[r²SCAN] Ru (P63/mmc, no. 194), fully relaxed (10-10)[0001] shear deformation: stiffness of the softest long-wavelength acoustic mode at a shear strain of 12.2% = 35.8 GPa
[LAK on r²SCAN geometries] amorphous In-Ga-Zn oxide (In:Ga:Zn = 1:3:2), O atom (bonded to 1 Ga and 3 Zn; to 1 Ga and 2 Zn without the defect; 3.77 Å from the defect) at an O vacancy (charge 0; the missing O was bonded to 1 Ga and 3 Zn; nearest metals Zn at 1.4 Å, Ga at 1.6 Å, Zn at 2.0 Å, Zn at 2.0 Å and Ga at 3.1 Å) (remark: such values missed their lab check; a learned potential made the glass): C_Q (e²qQ/h) of ¹⁷O = -3.79 MHz
[r²SCAN+rVV10 with its own Born charges and ε∞] Al/Ta co-substituted rutile TiO2 (1 Al and 1 Ta per 8 f.u., each replacing one Ti), lowest-energy configuration found, (110) film coherently strained to SnO2, space group Cm, ideal rutile axes with a ≤ b, single domain at 0 K and constant strain (remark: this method missed its lab check; functionals give different space groups; for one orientation of the dopants; the cell is polar, so this may be a frozen ferroelectric's response; undoped rutile TiO2 comes out much too soft): zero-frequency relative permittivity along a = 77.4, total (electronic + ionic) dielectric constant along b = 77.4, zero-frequency relative permittivity for E ∥ c = 86.6
[ωB97M-V//r²SCAN+rVV10] amorphous SiO2 surface with an OH density of 4.1 nm⁻², reaction O-H* + Hf(NMe2)4 → O-Hf(NMe2)3* + HNMe2 (Hf(NMe2)4 = tetrakis(dimethylamido)hafnium) at a full inhibitor layer of butanoic acid (bound by nPrCOOH + OH* → C4H7O2* + H2O; 3.4 per nm²), less one molecule per cell,, supercell area of 1.45 nm² (remark: not checked against measurements; one patch of a glass that a learned potential made; the slab has a lower form): reaction energy to the adsorbed products, relative to the separated reactants = -3.07 eV, overall reaction energy, separated reactants to separated products = -1.98 eV